Simulation summary

crystal	case	theory	remark	result
a-In-Ga-Zn-O (In:Ga:Zn = 1:1:2) containing an O_i defect	at a site where it rests at charge 0 as a peroxide ion, with O bonded to Ga at 1.90 Å, In at 2.47 Å, and O bonded to Ga at 1.89 Å, Zn at 2.03 Å	DFT-HSE06	a learned potential made the glass; not checked against measurements, and a related check on crystals missed; the RPA puts such levels lower in energy; one site in one model; includes a lasting rearrangement of the glass	transition level below conduction band (0/-2) 0.78 eV
InGaZnO4 (amorphous)	O atom (neighbours Ga at 1.89 Å (which has 4 O), Ga at 1.92 Å (4 O), In at 2.20 Å (5 O), Zn at 2.20 Å (5 O); 2.54 Å from the defect) at an O vacancy (charge +2; the missing O was bonded to 3 In and 1 Ga; nearest metals Ga at 2.2 Å, In at 2.2 Å, In at 2.3 Å, In at 2.6 Å and Ga at 3.4 Å), broadened by 1 eV, energy scale aligned to the experimental peak of ZnO	LAK with a full core hole on r2SCAN geometries	not checked against measurements; a learned potential made the glass	peak cross-section of the O K-edge absorption (1st of 4 peaks) 1.09 Mb; peak cross-section of the O K-edge absorption (2nd of 4 peaks) 0.84 Mb; peak cross-section of the O K-edge absorption (3rd of 4 peaks) 0.56 Mb; peak cross-section of the O K-edge absorption (4th of 4 peaks) 0.46 Mb
[Ge(C6H4O2)(OH)4]²⁻ dianion in the aqueous phase	octahedral, singlet, ligand bound by 2 phenolic O; ligand, in any protonation state: catecholate	B3LYP-D4/C-PCM with no outer waters	-	highest harmonic wavenumber 3811 cm-1
amorphous In-Ga-Zn oxide (In:Ga:Zn = 1:3:6)	Zn atom (neighbours O at 1.90, 1.93, 1.99 and 2.17 Å; nearest metal Zn at 3.04 Å; 4.34 Å from the defect) at an O vacancy (charge +1; the missing O was bonded to 2 Ga and 1 Zn; nearest metals Ga at 1.8 Å, Zn at 2.2 Å, Ga at 2.3 Å, Zn at 3.1 Å and Ga at 3.1 Å)	DFT-r2SCAN	not checked against measurements; a learned potential made the glass; it may ionize in a larger cell; the isotropic part lacks core polarization; this form is never the stable one in HSE06	isotropic ⁶⁷Zn hyperfine coupling 15.6 MHz; principal ⁶⁷Zn hyperfine value (smallest in size) 14.7 MHz; principal ⁶⁷Zn hyperfine value (middle in size) 15.3 MHz; principal ⁶⁷Zn hyperfine value (largest in size) 16.7 MHz